Compound	Space group	System	Method	Remark	Result
Mg3Ag4Al	R-3m	Zn_Al, site fraction 1/4	DFT (PBEsol)	-	electronic density of states near the Fermi level (within about 0.4 eV) 0.269 states/eV per atom
Ag2Zn3Al2	C2/m	neutral Zn-on-Ag antisite, 28-atom cell	SOGGA	-	electronic density of states near the Fermi level (within about 0.4 eV) 0.325 states/eV per atom
V2PdCu	P4/mmm	v_Cu^{×}, supercell of 32 atoms	SCAN+rVV10	-	electronic density of states near the Fermi level (within about 0.4 eV) 0.935 states/eV per atom
V2Te3	R-3c	neutral native vanadium interstitial, supercell of 30 atoms	DFT (PBEsol)	-	electronic density of states near the Fermi level (within about 0.4 eV) 0.760 states/eV per atom; degree of spin polarisation around EF 8.33 %; total spin magnetic moment of the cell 2.094 μB; highest spin magnetic moment among all atomic sites 1.917 μB
CrMnIrSi	F-43m	Sn_Si, site fraction 1/8	r2SCAN+rVV10	-	electronic density of states near the Fermi level (within about 0.4 eV) 0.383 states/eV per atom; degree of spin polarisation around EF 45.01 %; total spin magnetic moment of the cell 63.98 μB; highest spin magnetic moment among all atomic sites 3.992 μB
Sc6InGa	P4/mmm	neutral Ga vacancy, 32-atom cell	rMS-RPBEl	doubtful: the average over energy may be far from the value at the Fermi level itself, and can even change the other way	electronic density of states near the Fermi level (within about 0.4 eV) 1.433 states/eV per atom
fcc Ag	-	-	DFT-LDA	doubtful	electronic density of states near the Fermi level (within about 0.4 eV) 0.291 states/eV per atom
Y2InP	R-3m	-	DFT (PBEsol)	-	electronic density of states near the Fermi level (within about 0.4 eV) 0.510 states/eV per atom
TiCo	Pnma	V_Ti^{×}, supercell of 32 atoms	BEEF-vdW	-	electronic density of states near the Fermi level (within about 0.4 eV) 0.930 states/eV per atom
Ni5As2	C2/c	-	HSE06 hybrid DFT	-	electronic density of states near the Fermi level (within about 0.4 eV) 0.375 states/eV per atom
La4RuZn2	C2/m	Co_Ru, site fraction 1/4	r2SCAN meta-GGA	-	electronic density of states near the Fermi level (within about 0.4 eV) 0.866 states/eV per atom
IrCoCu2Al6	P3m1	Cu_Co^{×}, supercell of 40 atoms	r2SCAN meta-GGA	-	electronic density of states near the Fermi level (within about 0.4 eV) 0.224 states/eV per atom
HfZrAl4	F-43m	neutral Hf vacancy, 24-atom cell	MS-B86bl	-	electronic density of states near the Fermi level (within about 0.4 eV) 0.412 states/eV per atom
Y5In3	C2/c	Hf substituting for Y (6-fold site), 1 in 20	r2SCAN+D3(BJ)-ATM	doubtful: the average over energy may be far from the value at the Fermi level itself, and can even change the other way	electronic density of states near the Fermi level (within about 0.4 eV) 0.800 states/eV per atom
ordered Hf0.5Zr0.5C	P3m1	Sc_Zr (site 2 of 3), site fraction 1/9	r2SCAN+rVV10	-	electronic density of states near the Fermi level (within about 0.4 eV) 0.151 states/eV per atom
V2SnO6	P-31m	Li_i^{×}, supercell of 27 atoms	r2SCAN meta-GGA	-	electronic density of states near the Fermi level (within about 0.4 eV) 0.362 states/eV per atom; degree of spin polarisation around EF 99.77 %; total spin magnetic moment of the cell 7 μB; highest spin magnetic moment among all atomic sites 0.981 μB